Calculated properties

Formula  Space group  Case  Functional  Remark  Result
clean (0001) surface of ruthenium  -  band of the rock of NH2 bonded to two Ru (one mode per cell) at the reacting site after the step NH3 → NH2* + H* (NH3 dissociates at a bond to H), 1.0 nm² cell  r2SCAN+rVV10  such values missed their lab check in r2SCAN+rVV10; the product may have lower forms  harmonic wavenumber 655 cm-1; harmonic wavenumber with D in place of H 484 cm-1
low quartz (silica)  -  Mg_Si-P_Si pair, charge -1, C1 symmetry, local vibrational mode: the highest of 2, mainly a stretch of O-P  RPBE at r2SCAN's lattice  its lab check passed, but had no case like this; may lie within the host's longitudinal optical band  harmonic wavenumber 1248 cm-1
4H-SiC  P63mc  vanadium (V, which isn't a vacancy) on Si's site next to interstitial H, 4H polytype, charge +1, C1 but nearly Cs symmetry, local vibrational mode: the 2nd highest of 2  r2SCAN meta-GGA  may lie within the host's longitudinal optical band  harmonic wavenumber 969 cm-1
Si0.5Ge0.5(100), with OH on each dimer's Si and H on its Ge, on alternate sides of the row  -  band of the Si-O stretch of OH bonded to Si (mixed with the bend of OH bonded to Si; motion of the slab's own bonds; the lower in wavenumber of 2 such; 4 modes per cell), 1.2 nm² cell  GGA-PBEsol  one random arrangement of the alloy  harmonic wavenumber (intensity-weighted mean) 785 cm-1
sapphire (alumina)  -  Y_Al-H_i pair, charge +1, C1 symmetry, local vibrational mode: the 3rd highest of 3, a bend or wag of H across its bond to O  HSE06 at r2SCAN's lattice  its lab check passed, but had no case like this; may lie within the host's longitudinal optical band  harmonic wavenumber 931 cm-1
beta-Si3N4  P63/m  B on Si's site next to a vacancy of N, charge +2, Cs symmetry, local vibrational mode: the only one, mainly a stretch of N-B  RPBE at r2SCAN's lattice  may lie within the host's longitudinal optical band  harmonic wavenumber 1178 cm-1
monoclinic HfO2  P21/c  Al on Hf's site next to Si on Hf's site, charge -1, C1 symmetry, local vibrational mode: the 3rd highest of 3  r2SCAN meta-GGA  its lab check passed, but had no case like this; may lie within the host's longitudinal optical band  harmonic wavenumber 856 cm-1; harmonic wavenumber (³⁰Si in place of ²⁸Si at the defect's Si) 848 cm-1
InGaZnO4  P2/m  Al on Zn's site next to interstitial O, Ga and Zn ordered in rows, charge +1, C1 symmetry, local vibrational mode: the 2nd highest of 4, an asymmetric Ga-O-Al stretch  r2SCAN meta-GGA  its lab check passed, but had no case like this; may lie within the host's longitudinal optical band  harmonic wavenumber 732 cm-1; harmonic wavenumber (¹⁸O in place of ¹⁶O at the defect's O) 724 cm-1; harmonic wavenumber (¹⁸O in place of ¹⁶O at an O 1.82 Å from the defect's Al) 726 cm-1
diamond cubic Si  Fd-3m  N on Si's site next to interstitial F, charge 0, C1 but nearly Cs symmetry, local vibrational mode: the 3rd highest of 3  RPBE at r2SCAN's lattice  -  harmonic wavenumber (64-site cell, one k-point) 645 cm-1
gaseous Ir(NH2)⁻  -  doublet, anion of: amidoiridium  ωB97X-D3(BJ)  -  harmonic wavenumber (mode 1 of 6 in ascending order) 593 cm-1; harmonic wavenumber (mode 2 of 6 in ascending order) 716 cm-1; harmonic wavenumber (mode 3 of 6 in ascending order) 832 cm-1; harmonic wavenumber (mode 4 of 6 in ascending order) 1552 cm-1; harmonic wavenumber (mode 5 of 6 in ascending order) 3385 cm-1; harmonic wavenumber (mode 6 of 6 in ascending order) 3466 cm-1
gaseous SiOBr2⁻  -  doublet, anion of: dibromooxosilicon  ωB97X-D3(BJ)  -  harmonic wavenumber (mode 1 of 6 in ascending order) 99 cm-1; harmonic wavenumber (mode 2 of 6 in ascending order) 186 cm-1; harmonic wavenumber (mode 3 of 6 in ascending order) 231 cm-1; harmonic wavenumber (mode 4 of 6 in ascending order) 354 cm-1; harmonic wavenumber (mode 5 of 6 in ascending order) 375 cm-1; harmonic wavenumber (mode 6 of 6 in ascending order) 1149 cm-1
wurtzite gallium nitride  -  Si_Ga-N_i pair, charge 0, Cs symmetry, local vibrational mode: the 5th highest of 11  r2SCAN meta-GGA  may lie within the host's longitudinal optical band  harmonic wavenumber 769 cm-1; harmonic wavenumber (¹⁵N in place of ¹⁴N at the defect's N) 769 cm-1; harmonic wavenumber (³⁰Si in place of ²⁸Si at the defect's Si) 767 cm-1; harmonic wavenumber (¹⁵N in place of ¹⁴N at an N 1.79 Å from the defect's Si) 764 cm-1
zircon-type hafnium silicate  -  F_O-H_i pair, charge 0, C1 symmetry, local vibrational mode: the 2nd highest of 4, a bend or wag of H across its bond to Si  HSE06 at r2SCAN's lattice  -  harmonic wavenumber (96-site cell, one k-point) 1386 cm-1
gaseous SnI2⁻  -  doublet, anion of: tin diiodide  ωB97X-D3(BJ)  -  harmonic wavenumber (mode 1 of 3 in ascending order) 50 cm-1; harmonic wavenumber (mode 2 of 3 in ascending order) 166 cm-1; harmonic wavenumber (mode 3 of 3 in ascending order) 175 cm-1
gaseous GeF2⁻  -  doublet, anion of: difluorogermylene  ωB97X-D3(BJ)  -  harmonic wavenumber (mode 1 of 3 in ascending order) 226 cm-1; harmonic wavenumber (mode 2 of 3 in ascending order) 518 cm-1; harmonic wavenumber (mode 3 of 3 in ascending order) 547 cm-1
monoclinic gallium oxide  -  C_O-C_O pair, charge -2, at a 3-fold site of O, Ci but nearly C2h symmetry, local vibrational mode: the highest of 3, shared by the defect's C and C  r2SCAN meta-GGA  its lab check passed, but had no case like this  harmonic wavenumber 902 cm-1; harmonic wavenumber (¹³C in place of ¹²C at both of the defect's C) 867 cm-1